{"formula": "NaFeP", "sg": "P4/nmm", "xc": "optPBE-vdW", "electronic density of states near the Fermi level (within about 0.2 eV) [states/eV per atom]": 0.382}